{"formula": "InMe3 adsorbed on hydroxylated wurtzite ZnO(0001), with 5.6 bridging OH per nm²", "case": "non-dissociative adsorption, θ = 0.92 nm⁻²", "xc": "ωB97M-V//r2SCAN+rVV10", "remark": "not checked against measurements; the slab has an unscreened polarization field; at best metastable, as a reacted form is lower in r2SCAN+rVV10; a bond of the surface opens", "adsorption energy (negative if bound) [eV]": -1.46}
{"formula": "gaseous IrOF4", "case": "name: tetrafluorooxoiridium", "xc": "CCSD(T)//ωB97X-D3(BJ)", "remark": "not checked against measurements", "adiabatic ionization energy [eV]": 11.36, "vertical electron affinity [eV]": 3.81, "adiabatic electron affinity [eV]": 4.53, "anion vertical detachment energy [eV]": 5.11}
{"formula": "CoCp2 adsorbed on a free monolayer of MoS2", "case": "non-dissociative adsorption, θ = 0.72 nm⁻²", "xc": "r2SCAN+rVV10", "remark": "not checked against measurements; the gap nearly closes, so it's sensitive to the cell and method", "adsorption energy (negative if bound) [eV]": -0.71}
{"formula": "a-InGaZnO4 cooled at a rate of 270 × 10¹² K/s", "case": "In atom (bonded to 5 O at 2.06 to 2.29 Å), defect-free quenched configuration #8", "xc": "r2SCAN with semicore states", "remark": "such values missed their lab check, which had only other elements; a learned potential made the glass", "quadrupole coupling C_Q of ¹¹⁵In [MHz]": 208}
{"formula": "bare C54-phase TiSi2(001)", "case": "Al atom (bonded to O and 2 C, and to Si and 2 Ti of the surface) of intact adsorbed AlMe2(OiPr), surface coverage 0.64 nm⁻²", "xc": "PBEsol ΔSCF on r2SCAN+rVV10 geometries", "remark": "not checked against measurements; the thin slab distorts; the surface is metastable, as it has a lower form; a bond of the surface opens", "core-level Al 2p3/2 binding-energy shift (relative to Al bonded to O and 2 C in gaseous AlMe2(OiPr), after adding the adsorbate-free surface's work function) [eV]": -1.91}
{"formula": "substrate-free HfO2 film with a thickness of 5 cation layers, cut parallel to the (111) plane of the polar Pca21 crystal", "case": "c-axis polarization, 1 NH3 added to each side of the slab, in-plane cell area 45 Å²", "xc": "PBEsol on r2SCAN+rVV10 geometries", "remark": "not checked against measurements; includes the effect of the field from its faces' net charge", "excess energy per surface area (mean of both faces, relative to the crystal and free NH3 at 0 K) [J/m²]": 0.924, "energy relative to the bulk monoclinic (P21/c) phase and free NH3 at 0 K [meV per cation]": 319.1, "energy change from the bare film (per NH3 taken up, negative if favorable) [eV]": -1.396}
{"formula": "the gas-phase dissociation SiF3(SMe)⁺ → SiF3 + SMe⁺", "xc": "ωB97M-V//ωB97X-D3(BJ)", "remark": "not checked against measurements", "dissociation energy at 0 K [eV]": 3.49}
{"formula": "Si0.5Ge0.5(100)-2×1 with 1 ML of H (one on every dimer atom)", "case": "surface Ge atom (bonded to H and 2 Ge, and to N of the adsorbate; level with the adsorbate-free surface's top heavy atom) beside reacted NF3 (split into F2N (on Ge) and F (on Si)), surface coverage 0.82 nm⁻²", "xc": "HSE06 ΔSCF on r2SCAN+rVV10 geometries", "remark": "one random arrangement of the alloy; a 3p hole stands in for the 3d one; other products may be lower", "core-level Ge 3d5/2 binding energy (from the vacuum level of the adsorbate-free surface, calibrated to one measured line) [eV]": 34.37, "core-level Ge 3d5/2 binding-energy shift (relative to the substrate's own line) [eV]": 0.68}
{"formula": "thermal AB-cycle ALD of TaSi2 (A = TaCl5, B = SiH2I2) on Si-terminated TaSi2(10-12)", "case": "doses: 10 Pa for 2 s then 100 Pa for 10 s, with 5 s purges", "xc": "a mean-field microkinetic model on rev-vdW-DF2 (worse than guessing on published processes)", "remark": "this model missed its lab check; some by-products' volatility is assumed; no growth of TaSi2; that may be false, as this functional puts deposition too far uphill", "net Si growth per cycle (100 °C) [atoms/nm²]": 0.00, "net Ta growth per cycle (100 °C) [atoms/nm²]": 0.00, "net Si growth per cycle (200 °C) [atoms/nm²]": 0.00, "net Ta growth per cycle (200 °C) [atoms/nm²]": 0.00}
{"formula": "wurtzite aluminum nitride", "sg": "P6_3mc", "case": "P interstitial defect", "xc": "r2SCAN with HSE06 band edges", "remark": "a lower state may be missing", "zero phonon line (electron capture at charge +1) [eV]": 3.08, "relaxation energy (electron capture at charge +1) [eV]": 2.90, "mean phonon energy (electron capture at charge +1) [meV]": 44, "lower bound on the Huang Rhys factor (electron capture at charge +1)": 66.4, "classical barrier to nonradiative capture (electron capture at charge +1) [eV]": 0.00}
{"formula": "interstitial O2 molecule in 3:1:2 amorphous In-Ga-Zn oxide (ratio In:Ga:Zn)", "case": "in the configuration beside a void that for defect charge 0 is triplet-state O2, one oxygen atom having a 2.45 Å bond to zinc and the other no bond to a metal", "xc": "HISS", "remark": "a learned potential made the glass; not checked against measurements, and a related check on crystals missed; one site in one model", "transition level below conduction band (0/-2) [eV]": 0.79}
{"formula": "hydrogenated amorphous silicon, with 10% H (modelled as H12Si108)", "case": "reaction Si-H + HF → Si-F + H2 of one molecule with one Si-H bond, at one 1.49 Å bond picked as typical, with the attacked Si bonded to 2 H and 2 Si, and the leaving H to 1 Si", "xc": "r2SCAN on r2SCAN+rVV10 geometries", "remark": "the same calculation in r2SCAN+rVV10 missed its lab check on reaction energies; a learned potential made the glass; some cells of the glass have a lower form", "reaction energy (from the free gas and the empty glass, with the by-product removed to the gas, negative if favourable) [eV]": -0.96}
{"formula": "Ru(0001) with one hcp-bound O atom per four top-layer Ru atoms (2×2 periodicity)", "case": "surface Ru atom (bonded to O and 9 Ru, and to I of the adsorbate; 1.1 Å below the adsorbate-free surface's top heavy atom; one of 3 alike) beside intact adsorbed TiI4, surface coverage 0.99 nm⁻²", "xc": "r2SCAN on r2SCAN+rVV10 geometries", "remark": "partly dissociated, with a bond stretched by over 18%; at best metastable, as a reacted form is lower; a bond of the surface opens", "Bader charge of Ru (ground state) [e]": 0.24, "Bader charge of Ru (with the core hole, counting its charge) [e]": -0.07, "range of the initial-state Ru 3d5/2 shifts over the like atoms (highest less lowest) [eV]": 0.09}
{"formula": "gaseous Si(nPr)Cl3", "case": "name: trichloro(propyl)silane", "xc": "ωB97M-V//ωB97X-D3(BJ)", "change in the cation's energy on relaxing from the neutral's geometry [eV]": -0.85}
{"formula": "decomposition of surface-bound SiHF to SiF* and H* on Ru/Si-terminated CsCl-type RuSi (110)", "xc": "optB88-vdW//rev-vdW-DF2", "remark": "the same calculation in rev-vdW-DF2 missed its lab check", "activation barrier from the adsorbed reactant [eV]": 0.75}
{"formula": "asymmetric 27.8° grain boundary (2 -8 7)/(-10 4 1) (Σ13) in CsCl-type RuAl", "xc": "r2SCAN + Landauer transport", "remark": "this method missed its lab check on pure metals' clean boundaries; a lower structure may exist; a form of nearly equal energy has another resistance", "specific resistance [fΩ m²]": 1.45, "mean electron reflection probability (incident from the (2 -8 7) grain) [%]": 66.8, "mean electron reflection probability (incident from the (-10 4 1) grain) [%]": 65.5, "Landauer conductance per area [×10¹⁵ S/m²]": 0.4549}